First-principles data

Calculations on AgBi6S9 (No. 12) (at the r2SCAN equilibrium geometry, lattice constants ordered b < a < c) with PBEsol + Boltzmann transport with a constant mean free path (remark: not checked against measurements; without dispersion, so weakly bound layers or chains may lie too far apart) yield an orbital contribution to the transverse MR ratio (3-axis avg., B·λ = 100 T·nm) of 4.2 %, an orbital contribution to the transverse MR ratio (3-axis avg., B·λ = 1000 T·nm) of 110 %, a longitudinal orbital magnetoresistance Δρ/ρ at Bℓ = 100 T nm, averaged over three axes of 2.3 % and a longitudinal orbital magnetoresistance Δρ/ρ at Bℓ = 1000 T nm, averaged over three axes of 25 %.
Calculations on rammelsbergite (nickel diarsenide) (r²SCAN geometry, c < a < b setting) with r2SCAN + spin-orbit coupling + Boltzmann transport with a constant mean free path (remark: not checked against measurements) yield an orbital contribution to the transverse MR ratio (3-axis avg., B·λ = 100 T·nm) of 1.8 %, an orbital contribution to the transverse MR ratio (3-axis avg., B·λ = 1000 T·nm) of 43 %, a longitudinal orbital magnetoresistance Δρ/ρ at Bℓ = 100 T nm, averaged over three axes of 0.44 % and a longitudinal orbital magnetoresistance Δρ/ρ at Bℓ = 1000 T nm, averaged over three axes of 11 %.
With HSE06 + Boltzmann transport with a constant mean free path, we obtain for ZrBe5 (No. 191) (r²SCAN geometry) (remark: not checked against measurements) an orbital contribution to the transverse MR ratio (3-axis avg., B·λ = 100 T·nm) of 1.7 %, an orbital contribution to the transverse MR ratio (3-axis avg., B·λ = 1000 T·nm) of 74 %, a longitudinal orbital magnetoresistance Δρ/ρ at Bℓ = 100 T nm, averaged over three axes of 0.43 % and a longitudinal orbital magnetoresistance Δρ/ρ at Bℓ = 1000 T nm, averaged over three axes of 6.0 %.
Calculations on B2 ScRu (No. 221) (r²SCAN geometry) with r2SCAN + spin-orbit coupling + Boltzmann transport with a constant mean free path (remark: not checked against measurements) yield an orbital contribution to the transverse MR ratio (3-axis avg., B·λ = 100 T·nm) of 0.54 %, an orbital contribution to the transverse MR ratio (3-axis avg., B·λ = 1000 T·nm) of 20 %, a longitudinal orbital magnetoresistance Δρ/ρ at Bℓ = 100 T nm, averaged over three axes of 0.11 % and a longitudinal orbital magnetoresistance Δρ/ρ at Bℓ = 1000 T nm, averaged over three axes of 4.8 %.
Calculations on δ-tantalum mononitride (r²SCAN geometry) with PBEsol + Boltzmann transport with a constant mean free path (remark: not checked against measurements; the lattice has imaginary phonons at 295 K in one or more functionals) yield an orbital contribution to the transverse MR ratio (3-axis avg., B·λ = 100 T·nm) of 1.6 %, an orbital contribution to the transverse MR ratio (3-axis avg., B·λ = 1000 T·nm) of 26 %, a longitudinal orbital magnetoresistance Δρ/ρ at Bℓ = 100 T nm, averaged over three axes of 0.36 % and a longitudinal orbital magnetoresistance Δρ/ρ at Bℓ = 1000 T nm, averaged over three axes of 6.1 %.
With HSE06 + Boltzmann transport with a constant mean free path, we obtain for Ca6Ag16N (No. 229) (r²SCAN geometry) (remark: not checked against measurements) an orbital contribution to the transverse MR ratio (3-axis avg., B·λ = 100 T·nm) of 10 %, an orbital contribution to the transverse MR ratio (3-axis avg., B·λ = 1000 T·nm) of 140 %, a longitudinal orbital magnetoresistance Δρ/ρ at Bℓ = 100 T nm, averaged over three axes of 6.9 % and a longitudinal orbital magnetoresistance Δρ/ρ at Bℓ = 1000 T nm, averaged over three axes of 60 %.
With r2SCAN + Boltzmann transport with a constant mean free path, we obtain for Mg3Hg (No. 194) (r²SCAN geometry) (remark: not checked against measurements) an orbital contribution to the transverse MR ratio (3-axis avg., B·λ = 100 T·nm) of 1.7 %, an orbital contribution to the transverse MR ratio (3-axis avg., B·λ = 1000 T·nm) of 55 %, a longitudinal orbital magnetoresistance Δρ/ρ at Bℓ = 100 T nm, averaged over three axes of 0.51 % and a longitudinal orbital magnetoresistance Δρ/ρ at Bℓ = 1000 T nm, averaged over three axes of 11 %.
Calculations on B2 ZrRu (Pm-3m) (r2SCAN structure) with PBEsol + Boltzmann transport with a constant mean free path (remark: not checked against measurements) yield an orbital contribution to the transverse MR ratio (3-axis avg., B·λ = 100 T·nm) of 0.96 %, an orbital contribution to the transverse MR ratio (3-axis avg., B·λ = 1000 T·nm) of 33 %, a longitudinal orbital magnetoresistance Δρ/ρ at Bℓ = 100 T nm, averaged over three axes of 0.057 % and a longitudinal orbital magnetoresistance Δρ/ρ at Bℓ = 1000 T nm, averaged over three axes of 1.1 %.
Calculations on low-temperature triclinic iridium ditelluride (r2SCAN-relaxed structure, a < b < c) with r2SCAN + spin-orbit coupling + Boltzmann transport with a constant mean free path (remark: not checked against measurements; without dispersion, so weakly bound layers or chains may lie too far apart) yield an orbital contribution to the transverse MR ratio (3-axis avg., B·λ = 100 T·nm) of 2.1 %, an orbital contribution to the transverse MR ratio (3-axis avg., B·λ = 1000 T·nm) of 69 %, a longitudinal orbital magnetoresistance Δρ/ρ at Bℓ = 100 T nm, averaged over three axes of 1.1 % and a longitudinal orbital magnetoresistance Δρ/ρ at Bℓ = 1000 T nm, averaged over three axes of 24 %.
Calculations on La3Ni3Zn (No. 63) (r2SCAN-relaxed structure, a < b < c) with r2SCAN + spin-orbit coupling + Boltzmann transport with a constant mean free path (remark: not checked against measurements) yield an orbital contribution to the transverse MR ratio (3-axis avg., B·λ = 100 T·nm) of 3.6 %, an orbital contribution to the transverse MR ratio (3-axis avg., B·λ = 1000 T·nm) of 77 %, a longitudinal orbital magnetoresistance Δρ/ρ at Bℓ = 100 T nm, averaged over three axes of 1.3 % and a longitudinal orbital magnetoresistance Δρ/ρ at Bℓ = 1000 T nm, averaged over three axes of 18 %.
Calculations on LiPt7 (No. 225) (r²SCAN geometry) with HSE06 + Boltzmann transport with a constant mean free path (remark: not checked against measurements) yield an orbital contribution to the transverse MR ratio (3-axis avg., B·λ = 100 T·nm) of 4.1 %, an orbital contribution to the transverse MR ratio (3-axis avg., B·λ = 1000 T·nm) of 67 %, a longitudinal orbital magnetoresistance Δρ/ρ at Bℓ = 100 T nm, averaged over three axes of 3.0 % and a longitudinal orbital magnetoresistance Δρ/ρ at Bℓ = 1000 T nm, averaged over three axes of 45 %.
Calculations on A15 V3Sb (r²SCAN geometry) with r2SCAN + spin-orbit coupling + Boltzmann transport with a constant mean free path (remark: not checked against measurements) yield an orbital contribution to the transverse MR ratio (3-axis avg., B·λ = 100 T·nm) of 4.7 %, an orbital contribution to the transverse MR ratio (3-axis avg., B·λ = 1000 T·nm) of 110 %, a longitudinal orbital magnetoresistance Δρ/ρ at Bℓ = 100 T nm, averaged over three axes of 1.5 % and a longitudinal orbital magnetoresistance Δρ/ρ at Bℓ = 1000 T nm, averaged over three axes of 20 %.
Calculations on α2-Au3Zn (structure relaxed with r2SCAN, axes chosen so that a > b > c) with r2SCAN + spin-orbit coupling + Boltzmann transport with a constant mean free path (remark: not checked against measurements) yield an orbital contribution to the transverse MR ratio (3-axis avg., B·λ = 100 T·nm) of 5.6 %, an orbital contribution to the transverse MR ratio (3-axis avg., B·λ = 1000 T·nm) of 100 %, a longitudinal orbital magnetoresistance Δρ/ρ at Bℓ = 100 T nm, averaged over three axes of 2.7 % and a longitudinal orbital magnetoresistance Δρ/ρ at Bℓ = 1000 T nm, averaged over three axes of 38 %.
Calculations on Mo2CoB2 (No. 71) (r2SCAN-relaxed structure, a < b < c) with HSE06 + Boltzmann transport with a constant mean free path (remark: not checked against measurements) yield an orbital contribution to the transverse MR ratio (3-axis avg., B·λ = 100 T·nm) of 1.4 %, an orbital contribution to the transverse MR ratio (3-axis avg., B·λ = 1000 T·nm) of 40 %, a longitudinal orbital magnetoresistance Δρ/ρ at Bℓ = 100 T nm, averaged over three axes of 0.68 % and a longitudinal orbital magnetoresistance Δρ/ρ at Bℓ = 1000 T nm, averaged over three axes of 19 %.
Calculations on LuRh3B2 (No. 191) (r²SCAN geometry) with LAK + Boltzmann transport with a constant mean free path (remark: not checked against measurements) yield an orbital contribution to the transverse MR ratio (3-axis avg., B·λ = 100 T·nm) of 1.6 %, an orbital contribution to the transverse MR ratio (3-axis avg., B·λ = 1000 T·nm) of 48 %, a longitudinal orbital magnetoresistance Δρ/ρ at Bℓ = 100 T nm, averaged over three axes of 0.78 % and a longitudinal orbital magnetoresistance Δρ/ρ at Bℓ = 1000 T nm, averaged over three axes of 16 %.
With PBEsol + Boltzmann transport with a constant mean free path, we obtain for Sr2PbGe2 (Cmmm) (r2SCAN structure, axes a < c < b) (remark: not checked against measurements) an orbital contribution to the transverse MR ratio (3-axis avg., B·λ = 100 T·nm) of 2.2 %, an orbital contribution to the transverse MR ratio (3-axis avg., B·λ = 1000 T·nm) of 51 %, a longitudinal orbital magnetoresistance Δρ/ρ at Bℓ = 100 T nm, averaged over three axes of 0.50 % and a longitudinal orbital magnetoresistance Δρ/ρ at Bℓ = 1000 T nm, averaged over three axes of 7.8 %.
With r2SCAN + spin-orbit coupling + Boltzmann transport with a constant mean free path, we obtain for Pd5HgP (P4/mmm) (r2SCAN structure) (remark: not checked against measurements) an orbital contribution to the transverse MR ratio (3-axis avg., B·λ = 100 T·nm) of 1.3 %, an orbital contribution to the transverse MR ratio (3-axis avg., B·λ = 1000 T·nm) of 42 %, a longitudinal orbital magnetoresistance Δρ/ρ at Bℓ = 100 T nm, averaged over three axes of 0.64 % and a longitudinal orbital magnetoresistance Δρ/ρ at Bℓ = 1000 T nm, averaged over three axes of 18 %.
With PBEsol + Boltzmann transport with a constant mean free path, we obtain for BaAl2Ge2 (No. 139) (r²SCAN geometry) (remark: not checked against measurements) an orbital contribution to the transverse MR ratio (3-axis avg., B·λ = 100 T·nm) of 3.1 %, an orbital contribution to the transverse MR ratio (3-axis avg., B·λ = 1000 T·nm) of 88 %, a longitudinal orbital magnetoresistance Δρ/ρ at Bℓ = 100 T nm, averaged over three axes of 0.74 % and a longitudinal orbital magnetoresistance Δρ/ρ at Bℓ = 1000 T nm, averaged over three axes of 10 %.
Calculations on Na2Ca2Ta3O10 (No. 139) (r²SCAN geometry) with PBEsol + Boltzmann transport with a constant mean free path (remark: not checked against measurements) yield an orbital contribution to the transverse MR ratio (3-axis avg., B·λ = 100 T·nm) of 0.87 %, an orbital contribution to the transverse MR ratio (3-axis avg., B·λ = 1000 T·nm) of 56 %, a longitudinal orbital magnetoresistance Δρ/ρ at Bℓ = 100 T nm, averaged over three axes of 0.31 % and a longitudinal orbital magnetoresistance Δρ/ρ at Bℓ = 1000 T nm, averaged over three axes of 3.8 %.
Calculations on CdPd3O4 (No. 223) (r²SCAN geometry) with r2SCAN + Boltzmann transport with a constant mean free path (remark: not checked against measurements; it has a gap, or nearly one, in some functional, so may be no metal) yield an orbital contribution to the transverse MR ratio (3-axis avg., B·λ = 100 T·nm) of 4.1 %, an orbital contribution to the transverse MR ratio (3-axis avg., B·λ = 1000 T·nm) of 140 %, a longitudinal orbital magnetoresistance Δρ/ρ at Bℓ = 100 T nm, averaged over three axes of 1.4 % and a longitudinal orbital magnetoresistance Δρ/ρ at Bℓ = 1000 T nm, averaged over three axes of 20 %.
With r2SCAN + spin-orbit coupling + Boltzmann transport with a constant mean free path, we obtain for Mo5As4 (No. 87) (r²SCAN geometry) (remark: not checked against measurements) an orbital contribution to the transverse MR ratio (3-axis avg., B·λ = 100 T·nm) of 1.1 %, an orbital contribution to the transverse MR ratio (3-axis avg., B·λ = 1000 T·nm) of 34 %, a longitudinal orbital magnetoresistance Δρ/ρ at Bℓ = 100 T nm, averaged over three axes of 0.67 % and a longitudinal orbital magnetoresistance Δρ/ρ at Bℓ = 1000 T nm, averaged over three axes of 23 %.
Calculations on La2Ni2Zn (No. 71) (r2SCAN-relaxed structure, a < b < c) with r2SCAN + spin-orbit coupling + Boltzmann transport with a constant mean free path (remark: not checked against measurements) yield an orbital contribution to the transverse MR ratio (3-axis avg., B·λ = 100 T·nm) of 2.1 %, an orbital contribution to the transverse MR ratio (3-axis avg., B·λ = 1000 T·nm) of 59 %, a longitudinal orbital magnetoresistance Δρ/ρ at Bℓ = 100 T nm, averaged over three axes of 0.81 % and a longitudinal orbital magnetoresistance Δρ/ρ at Bℓ = 1000 T nm, averaged over three axes of 22 %.
With HSE06 + Boltzmann transport with a constant mean free path, we obtain for LuPt (No. 62) (structure optimized with r2SCAN, axes chosen so that a > c > b) (remark: not checked against measurements) an orbital contribution to the transverse MR ratio (3-axis avg., B·λ = 100 T·nm) of 1.9 %, an orbital contribution to the transverse MR ratio (3-axis avg., B·λ = 1000 T·nm) of 48 %, a longitudinal orbital magnetoresistance Δρ/ρ at Bℓ = 100 T nm, averaged over three axes of 1.1 % and a longitudinal orbital magnetoresistance Δρ/ρ at Bℓ = 1000 T nm, averaged over three axes of 24 %.
Calculations on Y4PtGa12 (No. 229) (r²SCAN geometry) with r2SCAN + Boltzmann transport with a constant mean free path (remark: not checked against measurements) yield an orbital contribution to the transverse MR ratio (3-axis avg., B·λ = 100 T·nm) of 8.5 %, an orbital contribution to the transverse MR ratio (3-axis avg., B·λ = 1000 T·nm) of 210 %, a longitudinal orbital magnetoresistance Δρ/ρ at Bℓ = 100 T nm, averaged over three axes of 5.4 % and a longitudinal orbital magnetoresistance Δρ/ρ at Bℓ = 1000 T nm, averaged over three axes of 36 %.
With HSE06 + Boltzmann transport with a constant mean free path, we obtain for BaMo3Se3 (No. 176) (r²SCAN geometry) (remark: not checked against measurements) an orbital contribution to the transverse MR ratio (3-axis avg., B·λ = 100 T·nm) of 2.2 %, an orbital contribution to the transverse MR ratio (3-axis avg., B·λ = 1000 T·nm) of 86 %, a longitudinal orbital magnetoresistance Δρ/ρ at Bℓ = 100 T nm, averaged over three axes of 0.69 % and a longitudinal orbital magnetoresistance Δρ/ρ at Bℓ = 1000 T nm, averaged over three axes of 19 %.
With LAK + Boltzmann transport with a constant mean free path, we obtain for B20 RhSi (P213) (r2SCAN structure) (remark: not checked against measurements) an orbital contribution to the transverse MR ratio (3-axis avg., B·λ = 100 T·nm) of 1.6 %, an orbital contribution to the transverse MR ratio (3-axis avg., B·λ = 1000 T·nm) of 64 %, a longitudinal orbital magnetoresistance Δρ/ρ at Bℓ = 100 T nm, averaged over three axes of 0.33 % and a longitudinal orbital magnetoresistance Δρ/ρ at Bℓ = 1000 T nm, averaged over three axes of 5.9 %.
With PBEsol + Boltzmann transport with a constant mean free path, we obtain for filled skutterudite LaOs4Sb12 (r²SCAN geometry) (remark: not checked against measurements) an orbital contribution to the transverse MR ratio (3-axis avg., B·λ = 100 T·nm) of 2.6 %, an orbital contribution to the transverse MR ratio (3-axis avg., B·λ = 1000 T·nm) of 58 %, a longitudinal orbital magnetoresistance Δρ/ρ at Bℓ = 100 T nm, averaged over three axes of 1.5 % and a longitudinal orbital magnetoresistance Δρ/ρ at Bℓ = 1000 T nm, averaged over three axes of 26 %.
With r2SCAN + Boltzmann transport with a constant mean free path, we obtain for Al4Ca (No. 139) (r²SCAN geometry) (remark: not checked against measurements) an orbital contribution to the transverse MR ratio (3-axis avg., B·λ = 100 T·nm) of 3.9 %, an orbital contribution to the transverse MR ratio (3-axis avg., B·λ = 1000 T·nm) of 85 %, a longitudinal orbital magnetoresistance Δρ/ρ at Bℓ = 100 T nm, averaged over three axes of 2.1 % and a longitudinal orbital magnetoresistance Δρ/ρ at Bℓ = 1000 T nm, averaged over three axes of 29 %.
With LAK + Boltzmann transport with a constant mean free path, we obtain for LaPd2Sb2 (P4/nmm) (r2SCAN structure) (remark: not checked against measurements) an orbital contribution to the transverse MR ratio (3-axis avg., B·λ = 100 T·nm) of 4.4 %, an orbital contribution to the transverse MR ratio (3-axis avg., B·λ = 1000 T·nm) of 89 %, a longitudinal orbital magnetoresistance Δρ/ρ at Bℓ = 100 T nm, averaged over three axes of 1.6 % and a longitudinal orbital magnetoresistance Δρ/ρ at Bℓ = 1000 T nm, averaged over three axes of 19 %.
With r2SCAN + Boltzmann transport with a constant mean free path, we obtain for Sr10Al4Si6O (No. 71) (r2SCAN-relaxed structure, a < b < c) (remark: not checked against measurements) an orbital contribution to the transverse MR ratio (3-axis avg., B·λ = 100 T·nm) of 2.1 %, an orbital contribution to the transverse MR ratio (3-axis avg., B·λ = 1000 T·nm) of 100 %, a longitudinal orbital magnetoresistance Δρ/ρ at Bℓ = 100 T nm, averaged over three axes of 1.1 % and a longitudinal orbital magnetoresistance Δρ/ρ at Bℓ = 1000 T nm, averaged over three axes of 34 %.
With PBEsol + Boltzmann transport with a constant mean free path, we obtain for LaNiAsO (P4/nmm) (r2SCAN structure) (remark: not checked against measurements) an orbital contribution to the transverse MR ratio (3-axis avg., B·λ = 100 T·nm) of 0.52 %, an orbital contribution to the transverse MR ratio (3-axis avg., B·λ = 1000 T·nm) of 33 %, a longitudinal orbital magnetoresistance Δρ/ρ at Bℓ = 100 T nm, averaged over three axes of 0.23 % and a longitudinal orbital magnetoresistance Δρ/ρ at Bℓ = 1000 T nm, averaged over three axes of 13 %.
Calculations on Sc3TlB (Pm-3m) (r2SCAN structure) with HSE06 + Boltzmann transport with a constant mean free path (remark: not checked against measurements) yield an orbital contribution to the transverse MR ratio (3-axis avg., B·λ = 100 T·nm) of 0.36 %, an orbital contribution to the transverse MR ratio (3-axis avg., B·λ = 1000 T·nm) of 10 %, a longitudinal orbital magnetoresistance Δρ/ρ at Bℓ = 100 T nm, averaged over three axes of 0.12 % and a longitudinal orbital magnetoresistance Δρ/ρ at Bℓ = 1000 T nm, averaged over three axes of 3.8 %.